Compound & Case & Functional & Remark & Result \\
\hline
dried amorphous SiO2, with strained, exposed Si and 1.4 free OH per nm² & C atom (in C3H7Cl2Si; bonded to 2 H and 2 C) of reacted Si(nPr)Cl3 (split into C3H7Cl2Si (on O) and Cl (on Si)), coverage 0.69 per nm² & r2SCAN ΔSCF on r2SCAN+rVV10 geometries & not checked against measurements; one small patch, and a learned potential made the glass; the surface is metastable, as it has a lower form; other products may be lower & core-level C 1s binding-energy shift (relative to C bonded to 2 H and 2 C in gaseous Si(nPr)Cl3) -0.38 eV; initial-state part of the C 1s shift (relative to C bonded to 2 H and 2 C in gaseous Si(nPr)Cl3) 0.15 eV; final-state (screening) part of the C 1s shift (relative to C bonded to 2 H and 2 C in gaseous Si(nPr)Cl3) -0.53 eV \\
bare Ru(0001) & C atom (bonded to 2 C and N, and to Ru of the surface; C-C 1.42 to 1.44 Å, C-N 1.42 Å, C-surface Ru 2.35 Å) of intact adsorbed benzotriazole, coverage 0.99 per nm² & r2SCAN ΔSCF on r2SCAN+rVV10 geometries & not checked against measurements & core-level C 1s binding-energy shift (relative to C bonded to N and 2 C in gaseous benzotriazole, 1.36, 1.39 and 1.41 Å from its heavy neighbours, after adding the adsorbate-free surface's work function) -1.23 eV; initial-state part of the C 1s shift (relative to C bonded to N and 2 C in gaseous benzotriazole, 1.36, 1.39 and 1.41 Å from its heavy neighbours, after adding the adsorbate-free surface's work function) 1.90 eV; final-state (screening) part of the C 1s shift (relative to C bonded to N and 2 C in gaseous benzotriazole, 1.36, 1.39 and 1.41 Å from its heavy neighbours, after adding the adsorbate-free surface's work function) -3.13 eV \\